B-for-Si substitution at the (131) twin interface in TiSi2 with the C54 structure, substituting for Si on the boundary plane, one solute atom per 0.73 nm², with a the shortest axis and c the longest | DFT (r2SCAN) (remark: not checked against measurements; the solute relaxes over 1 Å off that site) | segregation energy from a substitutional site in bulk TiSi2 (negative if bound): -0.29 eV